We ran HISS on F on O's site in amorphous InGaZnO4 (cooled at 3 K/ps) (Fermi level at the conduction band minimum, against ½F2 and ½O2) (remark: a learned potential made the glass; not checked against measurements; some sites trap no further electrons; some of its traps are shallow in r2SCAN, and may ionise in a larger cell) and found that its root-mean-square deviation of the formation energy from its site average, charge -1 is 0.57 eV.